BaNiGe2 (R-3m), (11-20) facet, 6.1-Å-thick slab
functional: HSEsol+SOC
remark: doubtful: it includes the strain energy of another functional's geometry
surface energy σ: 0.82 J/m^2

Ta2Ru (P4/mmm), (101) facet, 12.1-Å-thick slab
functional: r2SCAN+SOC
surface energy σ: 3.03 J/m^2

B-Ta2O5, (001) facet, 13.4-Å-thick slab
functional: PET-OMAD-S (machine-learned potential)
surface energy σ: 1.69 J/m^2

ordered SrMg0.5Zn0.5 (R3m), (11-20) facet, 9.5-Å-thick slab
functional: SevenNet-0 (machine-learned potential)
surface energy σ: 0.35 J/m^2

TeO2 (Fdd2), (010) facet, 7.9-Å-thick slab
functional: r2SCAN
surface energy σ: 0.49 J/m^2

Ti2TaW2Mo4 (C2/m), (001) surface, 20.1 Å film
functional: WC
remark: doubtful: it includes the strain energy of another functional's geometry
surface energy σ: 2.89 J/m^2

Mn4GaAl5 (C2/m), (100) surface, 11.8 Å film
functional: BLYP
remark: doubtful: it includes the strain energy of another functional's geometry
surface energy σ: 1.40 J/m^2

MgZn3SSe3 (P3m1), (11-20) facet, 4.0-Å-thick slab
functional: r2SCAN+SOC
remark: doubtful: it includes the strain energy of another functional's geometry
surface energy σ: 0.35 J/m^2

MoIr3Al2 (P4/mmm), (101) facet, 13.8-Å-thick slab
functional: HSE06
remark: doubtful: it includes the strain energy of another functional's geometry
surface energy σ: 2.85 J/m^2

Ti2Ag (I4/mmm), (100) facet, 7.3-Å-thick slab
functional: PET-MAD-S 1.6 (machine-learned potential)
surface energy σ: 2.13 J/m^2

TaIr5 (Cmmm), (010) surface, 17.4 Å film
functional: vdW-DF-cx
remark: doubtful: it includes the strain energy of another functional's geometry
surface energy σ: 3.23 J/m^2

CoPd3 (I4/mmm), (100) facet, 3.8-Å-thick slab
functional: LDA
remark: doubtful: it includes the strain energy of another functional's geometry
surface energy σ: 2.17 J/m^2

AuIn2Sn2Sb (R-3m), (10-10) facet, 9.2-Å-thick slab
functional: r2SCAN
surface energy σ: 0.31 J/m^2

Sr3SeTe2 (Immm), (001) facet, 6.9-Å-thick slab
functional: PBEsol
surface energy σ: 0.64 J/m^2

RhGe (Pnma), (001) surface, 12.9 Å film
functional: MACE-MPA-0 (machine-learned potential)
surface energy σ: 1.43 J/m^2

CaTiO3 (R-3), (10-11) facet, 17.4-Å-thick slab
functional: LDA
remark: doubtful: it includes the strain energy of another functional's geometry
surface energy σ: 1.23 J/m^2

CsLiZrF6 (P312), (11-20) facet, 5.5-Å-thick slab
functional: LDA
remark: doubtful: it includes the strain energy of another functional's geometry
surface energy σ: 0.31 J/m^2

SrAl2H2 (P-3m1), (11-20) facet, 13.5-Å-thick slab
functional: r2SCAN
remark: doubtful: it includes the strain energy of another functional's geometry
surface energy σ: 1.20 J/m^2

SrMgIrO6 (P312), (11-20) facet, 10.4-Å-thick slab
functional: r2SCAN
surface energy σ: 0.47 J/m^2

rock-salt YS (Fm-3m), (001) facet, 13.6-Å-thick slab
functional: PET-OMat-S (machine-learned potential)
surface energy σ: 0.45 J/m^2

Ag5Al2 (I4/mmm), (110) facet, 4.3-Å-thick slab
functional: LDA
remark: doubtful: it includes the strain energy of another functional's geometry
surface energy σ: 1.37 J/m^2

Hf2Ge (I4/mcm), (100) facet, 13.1-Å-thick slab
functional: optPBE-vdW
remark: doubtful: it includes the strain energy of another functional's geometry
surface energy σ: 2.47 J/m^2

RhCu3Ga3 (P6_3/m), (0001) facet, 10.3-Å-thick slab
functional: HISS
remark: doubtful: it includes the strain energy of another functional's geometry
surface energy σ: 1.09 J/m^2

ZrCoNiSn (F-43m), (110) facet, 8.8-Å-thick slab
functional: MACE-MPA-0 (machine-learned potential)
surface energy σ: 1.36 J/m^2